Computed values

With optB88-vdW on rev-vdW-DF2 geometries, we obtain for an ordered monolayer of the phosphonic acid C6H6F9O3P (R-PO(OH)2 → RPO3H* + ½ H2, R = 1H,1H,2H,2H-perfluorohexyl) on bare Mo(110) surface (2.86 molecules per nm², 1 per cell) (remark: not checked against measurements; noisy by about 0.05 eV) a substrate work function before coating of 4.84 eV.

Calculations on a Ga atom (bonded to 5 O at 1.90 to 1.99 Å) (the higher in coupling of 2 such) in a-GaZnO (Ga:Zn = 5:1) (defect-free, quenched sample 2) with HSE06 on r2SCAN geometries (remark: such values missed their lab check; a learned potential made the glass) yield a ⁷¹Ga quadrupolar coupling constant C_Q of 13.6 MHz.

Calculations on an interstitial N2 molecule in amorphous In-Zn oxide (In:Zn = 1:1) (at a site beside a void where it rests at charge 0 as an N2 molecule, with N bonded to Zn at 2.22 Å, and N bonded to no metal, Fermi level at the conduction band minimum, against N2 gas) with DFT-HSE06 (remark: a learned potential made the glass; not checked against measurements; without dispersion; one site in one model) yield a formation energy at charge 0 of 1.75 eV.

With DFT-r2SCAN, we obtain for the Mo-H pair (Mo on Cu's site and interstitial H) in Cu [Fm-3m] (108-site supercell) (remark: not checked against measurements; only an order of magnitude, with no vibrational entropy) a log₁₀ K_eq for the pairing reaction X + Y ⇌ XY at 100 °C (dilute limit, concentrations normalized per host atom) of 3.7 and a log₁₀ K_eq for the pairing reaction X + Y ⇌ XY at 400 °C (dilute limit, concentrations normalized per host atom) of 2.5.

With RPBE//r2SCAN+rVV10, we obtain for the etch step *RuF3 + *F → RuF4(g) (the Ru is an adatom, and takes F from the terrace) on Ru(0001) with 4.0 F per nm² on its terrace (1.01 nm² cell) (remark: not checked against measurements; a higher saddle may lie on the way; a structure isn't fully relaxed; its electronic state is in doubt) a forward activation energy of 0.61 eV and a reverse reaction barrier with the products still adsorbed of 0.13 eV.

Calculations on the reaction [C6H5N]H* + HfCp(NMe2)3 → [C6H5N]Hf(C5H5)(NMe2)2* + HNMe2 (HfCp(NMe2)3 = (cyclopentadienyl)tris(dimethylamido)hafnium) at a full inhibitor layer of aniline (bound by aniline + OH* → C6H6N* + H2O; 4.2 per nm²), less one molecule per cell, on amorphous HfO2 with 6.7 OH per 100 Å² of surface (1.19 nm² cell) with r2SCAN+rVV10 (remark: an unconfirmed saddle; one patch of a glass that a learned potential made) yield a d_short(H-N) of the reacting pairs at the TS of 1.04 Å, a longer forming-or-breaking H-N distance at the TS of 1.91 Å, a d_short(Hf-N) of the reacting pairs at the TS of 2.32 Å and a longer forming-or-breaking Hf-N distance at the TS of 3.15 Å.

With r2SCAN with semicore states, we obtain for a Zn atom (bonded to 4 O at 1.92 to 2.06 Å) in a-InGaZnO (In:Ga:Zn = 2:2:1) (defect-free, quenched sample 7) (remark: such values missed their lab check; a learned potential made the glass) a ⁶⁷Zn quadrupole coupling C_Q (eQV_zz/h) of 15.7 MHz.

With ωB97M-V//ωB97X-D3(BJ), we obtain for the unimolecular decomposition HfFCl⁻ → F⁻ + HfCl in vacuum (remark: not checked against measurements) a D(0 K) of 4.58 eV.

Calculations on Al(CH3CH(CH2)CH3)3I/Al3Sc(111) (Al/Sc termination) with RPBE//rev-vdW-DF2 (remark: the same calculation in rev-vdW-DF2 missed its lab check; an adsorbate has partly split) yield a ΔE_f [Al(s), CH4(g), HI(g), H2(g) reference] of 8.71 eV.

Calculations on the gas-phase reaction MoF6 + Si(NH2)(OSiH3)3 → Mo(NH2)F5 + SiF(OSiH3)3 (second reactant: a molecular model of an amino group on oxide; surface modeled: silicon oxynitride) with ωB97M-V//ωB97X-D3(BJ) (remark: not checked against measurements) yield an activation enthalpy ΔH‡ at 298 K for the singlet pathway from isolated reactants of 8.9 kJ mol⁻¹.

With DFT-HSE06, we obtain for H_i in a-In-Ga-Zn-O (In:Ga:Zn = 3:1:2) (mean over 9 sites with 2 In + 1 Zn around the hydroxyl's O) (remark: a learned potential made the glass; not checked against measurements) a minimum single-hop proton migration barrier to another O, q = +1 of 0.76 eV.

Calculations on breithauptite (NiSb) [P63/mmc] (r2SCAN structure) with DFT-PBEsol yield a G/A (ballistic) across (0001) of 0.807 ×10¹⁵ S/m², a G/A (ballistic) across (10-10) of 0.793 ×10¹⁵ S/m², a G/A (ballistic) across (11-20) of 0.800 ×10¹⁵ S/m² and a G/A (ballistic) across (10-11) of 0.771 ×10¹⁵ S/m².

With r2SCAN+rVV10, we obtain for the reaction HCl(g) → HCl(surface, split or whole) on hydroxylated low-quartz SiO2(0001) with 9.7 × 10^14 cm⁻² geminal silanols, after adsorbing 2.8 × 10^14 cm⁻² HCl (1.44 nm² cell) (remark: not checked against measurements) a cumulative average reaction energy up to this coverage, starting from zero of -0.31 eV and a coverage-averaged reaction energy, 1.4 nm⁻² → this coverage of -0.31 eV.

Calculations on the bimolecular gas-phase exchange MoF6 + AlI3 → MoF5I + AlFI2 with transition-state theory with Eckart tunneling on ωB97M-V//ωB97X-D3(BJ) (ωB97X-V for some structures) (remark: not checked against measurements; overstated, as the saddle lies below the reactants) yield a log10 of the fraction of collisions leading to reaction at 100 °C (high-pressure limit) of -4.7, a log10 of the fraction of collisions leading to reaction at 200 °C (high-pressure limit) of -4.8, a log10 of the fraction of collisions leading to reaction at 300 °C (high-pressure limit) of -4.8 and a log10 of the fraction of collisions leading to reaction at 400 °C (high-pressure limit) of -4.9.

Calculations on a missing In atom adjacent to Ti substituting for In in cubic In2O3 (charge -1, spin 1/2, on the In site with 6 O at a mean 2.18 Å and the In site with 6 O at a mean 2.19 Å, about C1 symmetry, nucleus: O with 3 In at 2.20 to 2.27 Å, with the most spin) with r2SCAN on HSE06 geometries (remark: this charge is never the stable one) yield a ¹⁷O quadrupole coupling constant of -11.9 MHz and a spin density integrated over the atom's Voronoi cell of 0.759 electrons.

Calculations on gaseous WCl5(OiPr)⁻ (doublet, anion of: pentachloro(isopropoxo)tungsten) with ωB97X-D3(BJ) yield a zero-point vibrational energy of 2.868 eV.